Calculated properties

1. VPtGa (I4mm): PBEsol θ_D from the mean sound velocity 356.6 K
2. monoclinic ordered In0.25Ga0.75Te0.25Se0.75 (Cm, monoclinic), freestanding sheet, 2L: LDA (remark: doubtful) ionization potential 5.41 eV
3. ScPtSn, (10-10) thin film, ca. 8 Å thick, outermost platinum exchanged for palladium: HSE06 work function 4.58 eV
4. AuGeTe4, (100) thin film, ca. 10 Å thick, in the ordered crystal's own setting: rMS-RPBEl theoretical E_gap 0.00 eV
5. tetragonal La2Y4Sn3O2 (I4/mmm, tetragonal): r²SCAN+rVV10 E_form -1.79 eV atom⁻¹
6. triclinic La13Zn2 (P-1, triclinic), neutral vacancy on the zinc sublattice (V_Zn), calculated in a cell of 30 atoms: HSE06 electronic DOS in a window of about ±0.4 eV centered on the Fermi energy 1.130 states/eV per atom
7. rhombohedral ScGaO3 (R3, rhombohedral): HSE06 theoretical maximum gap around the Fermi energy 5.807 eV, theoretical occupied-unoccupied gap 5.807 eV
8. CaAl2O4 (P21/m), (010) surface, 9.4 Å film: HSE06 average nearest-neighbour interatomic distance 1.933 Å, geometric slab thickness excluding atomic radii 7.638 Å, shortest interatomic distance 1.822 Å
9. rhombohedral La2CoAlO6(11-20) surface (R-3, rhombohedral), 10.7 Å thick film: HSE06 E_vac − E_CBM 3.65 eV
10. monoclinic NbMo3As6 (Cm, monoclinic), neutral vacancy on the arsenic sublattice (V_As) (site 4 of 6), calculated in a cell of 30 atoms: r2SCAN electronic DOS in a window of about ±0.4 eV centered on the Fermi energy 0.446 states/eV per atom
11. hexagonal MoRu2Co(11-20) surface (P-6m2, hexagonal), 8.1 Å thick film: HSE06 work function 4.04 eV
12. RuIrCo3, (010) film, about 7 Å thick (on the ordered crystal's own axes), with Ni for the outermost Co: r2SCAN electronic DOS in a window of about ±0.2 eV centered on the Fermi energy 1.170 states/eV per atom, spin polarization near the Fermi level -16.97 %, maximum site-projected spin moment 2.057 Bohr magnetons
13. orthorhombic CaLa3Se4 (Cmmm, orthorhombic), neutral selenium self-interstitial (Se_i), 32 atoms per supercell, pure elements as reference: PBEsol formation energy 1.00 eV
14. orthorhombic ZrPtGe(0 0 1) surface (Pnma, orthorhombic), 15.3 Å thick film: LDA electronic DOS in a window of about ±0.2 eV centered on the Fermi energy 0.478 states/eV per atom
15. monoclinic In3Ga2AlSb6 (Pm, monoclinic): HSE06 theoretical maximum gap around the Fermi energy 0.615 eV, theoretical occupied-unoccupied gap 0.615 eV
16. hexagonal LaCu4Ga6 (P-6m2, hexagonal), cadmium at the gallium position (Cd_Ga) (12-fold site), 1 out of 18: r²SCAN+SOC (remark: doubtful: it includes the strain energy of another functional's geometry) substitution energy E_sub 0.33 eV
17. triclinic V2SeS3N6Cl4 (P1, triclinic): r²SCAN+D3(BJ) (remark: doubtful) average electron effective mass 4.10 m_0
18. orthorhombic CuMnZrS4 (Imma, orthorhombic), nitrogen at the sulfur position (N_S) (next to 1 Cu, 1 Mn and 2 Zr), 1 out of 16: r2SCAN substitution energy E_sub 1.40 eV
19. monoclinic Mg2CdTe3(0 1 0) surface (Cc, monoclinic), 6.8 Å thick film: HISS E_vac − E_CBM 3.27 eV
20. trigonal Mg2Pd3Sn(10-10) surface (P-3m1, trigonal), 11.7 Å thick film: r2SCAN average nearest-neighbour interatomic distance 2.675 Å, geometric slab thickness excluding atomic radii 10.27 Å, shortest interatomic distance 2.558 Å
21. tetragonal LaRhAl5 (P4/mmm, tetragonal), neutral lanthanum-on-rhodium antisite (La_Rh), calculated in a cell of 28 atoms: r2SCAN maximum change in position of a host atom 2.346 Å
22. monoclinic Al8P5BiAs2 (Pm, monoclinic): PBEsol atomic volume 22.2 A^3/atom
23. Ba2HfTe4 (P21/m), Sc substituting for Hf, 1 in 4: vdW-DF-cx theoretical maximum gap around the Fermi energy 1.079 eV, theoretical occupied-unoccupied gap 0.000 eV
24. Cr6SnSi (Pm-3): HISS atomic volume 12.3 A^3/atom
25. InGa3Te4 (P63mc), Zn substituting for Ga (site 1 of 3), 1 in 18: HSE06+D3(BJ) (remark: doubtful: it includes the strain energy of another functional's geometry) substitution energy E_sub 0.52 eV
26. tetragonal TiHg2Cd (P4/mmm, tetragonal), neutral titanium-on-mercury antisite (Ti_Hg), 32 atoms per supercell, pure elements as reference: r2SCAN formation energy -0.09 eV
27. TiPd3 (I4/mmm): rMS-RPBEl electronic DOS in a window of about ±0.4 eV centered on the Fermi energy 0.618 states/eV per atom
28. trigonal Sr2PtSn6(0001) surface (P-3m1, trigonal), 12.0 Å thick film: r²SCAN+SOC (remark: doubtful: it includes the strain energy of another functional's geometry) surface formation energy 0.67 J/m^2
29. Sc4CdZnO8 (F-43m), neutral H interstitial, 28-atom cell, from the pure elements: r2SCAN formation energy 2.27 eV
30. tetragonal Co5NiIn2 (I4/mmm, tetragonal): SevenNet-0 (machine-learned potential) θ_D from the mean sound velocity 314.4 K
31. MgGaNO (Pca21), (100) surface, 5.6 Å film: HISS theoretical E_gap 3.55 eV
32. TiVFeCo (F-43m): BEEF-vdW (remark: doubtful: it includes the strain energy of another functional's geometry) E_form -0.23 eV atom⁻¹